| Crystal | Space group | Case | Theory | Result | experimental value |
|---|---|---|---|---|---|
| tantalum carbide | No. 216 | - | GGA-PBEsol | density 11.62 g/cm³; mean distance to the nearest neighbour 2.076 Å; lattice constant a 4.795 Å; mean distance from the Ta site to its 4 nearest neighbours 2.076 Å | TaC (NaCl type, Fm-3m): density = 14.5 g/cm³ (X-ray density) |
| copper(I) sulfide | No. 224 | under biaxial strain of -1.5% in the (001) plane | r²SCAN | density 4.484 g/cm³; mean distance to the nearest neighbour 2.124 Å; shortest distance from S to its first shell of neighbours 2.124 Å; longest distance from S to its first shell of neighbours 2.124 Å; strain normal to the (001) plane 2.744 % | unstrained Cu2S (chalcocite, P21/c): density = 5.77 g/cm³ |
| HfO4Zr | No. 115 | - | GGA-PBEsol | density 8.380 g/cm³; mean distance to the nearest neighbour 2.067 Å; lattice constant a 3.576 Å; lattice constant c 5.172 Å; mean distance from the Hf site to its 4 nearest neighbours 2.065 Å | - |
| AuGaCl4 | C2/m | - | PBE+D3(BJ) | density 4.824 g/cm³; mean distance to the nearest neighbour 2.440 Å; lattice constant a 11.66 Å; lattice constant b 3.555 Å; lattice constant c 6.959 Å; β of the conventional cell 102.8 ° | - |
| lead hafnate | No. 87 | - | GGA-PBEsol | density 8.688 g/cm³; mean distance to the nearest neighbour 2.013 Å; lattice constant a 12.98 Å; lattice constant c 3.934 Å; shortest distance from Pb to another atom 2.228 Å | - |
| O2SnZn | No. 8 | - | rev-vdW-DF2 | density 6.129 g/cm³; mean distance to the nearest neighbour 1.995 Å; lattice constant a 5.154 Å; lattice constant b 4.674 Å; lattice constant c 9.726 Å; β of the conventional cell 91.73 ° | - |
| HfMo2O8Sn | No. 115 | - | GGA-PBE | density 8.007 g/cm³; mean distance to the nearest neighbour 2.124 Å; lattice constant a 3.557 Å; lattice constant c 10.12 Å; mean distance from the Mo site to its 4 nearest neighbours 2.108 Å | - |
| lanthanum silver oxysulfide | No. 119 | - | GGA-PBE | density 5.947 g/cm³; mean distance to the nearest neighbour 2.574 Å; lattice constant a 5.468 Å; lattice constant c 11.01 Å; mean distance from the La site to its first shell of neighbours 2.684 Å | LaAgOS (P4/nmm): density = 6.3 g/cm³ (directly measured, not from X-ray cell, measured density) |
| α-quartz silica | - | - | GGA-PBE | density 2.476 g/cm³; mean distance to the nearest neighbour 1.625 Å; lattice constant a 5.029 Å; lattice constant c 5.518 Å; shortest distance from Si to another atom 1.625 Å | density = 2.65 g/cm³ (β-quartz (low-temperature form, trigonal), 293 K), a = 4.9, c = 5.39 Å (α quartz, 298 K) |
| cadmium tin arsenide | No. 39 | - | r²SCAN | density 5.538 g/cm³; mean distance to the nearest neighbour 2.607 Å; lattice constant a 8.678 Å; lattice constant b 8.681 Å; lattice constant c 12.13 Å; mean distance from the Sn site to its 4 nearest neighbours 2.639 Å | CdSnAs2 (chalcopyrite, I-42d): density = 5.72 g/cm³ |
| ThRu2Si2 | I4/mmm | - | r²SCAN | density 9.436 g/cm³; mean distance to the nearest neighbour 2.556 Å; lattice constant a 4.210 Å; lattice constant c 9.739 Å; mean distance from the Si site to its 5 nearest neighbours 2.433 Å | - |
| Se5Te3Ti3Zr | No. 156 | - | rev-vdW-DF2 | density 5.785 g/cm³; mean distance to the nearest neighbour 2.663 Å; lattice constant a 3.666 Å; lattice constant c 24.97 Å; mean distance from the Ti site to its 6 nearest neighbours 2.671 Å | - |